Computed values

## iridium (Fm-3m), complex of substitutional Al_Ir with off-centre F_Ir, 108-site supercell, 4.41 Å apart, on lattice sites 4.72 Å apart, sharing 1 host neighbour, F beside 3 Ir
r2SCAN meta-GGA results
shortest fluorine-iridium distance: 2.24 Å
distance of the fluorine atom from its nominal lattice position: 0.70 Å